Computed values

TiRh4 in I4/m by PET-MAD-S 1.6 (machine-learned potential) -> bulk modulus B0 211 GPa
LiHfIrGe in F-43m by DFT-PBEsol -> bulk modulus B0 166 GPa
ZrMoW4 in F-43m by PET-OMAD-S (machine-learned potential) -> bulk modulus B0 243 GPa
Cs2KNa3F6 in C2 by DFT-PBEsol -> bulk modulus B0 31 GPa
Hg4STe3 in P3m1 by DFT-PBEsol -> bulk modulus B0 44 GPa
AgGa2Ge in P4/mmm by DFT-PBEsol -> bulk modulus B0 77 GPa
Cs2MgPbSe4 in I-42m by PBEsol+D3 -> bulk modulus B0 22 GPa
Sn2MoSiO6 in R3 by rVV10 -> bulk modulus B0 46 GPa
In2Ga3N5 in Imm2 by PET-MAD-S 1.6 (machine-learned potential) -> bulk modulus B0 164 GPa
antiperovskite La3InN in Pm-3m by DFT-PBEsol -> bulk modulus B0 72 GPa
LaPd2In in R-3m by DFT-HSE06 -> bulk modulus B0 78 GPa
MgNbRuIr in F-43m by PET-OMAD-S (machine-learned potential) -> bulk modulus B0 210 GPa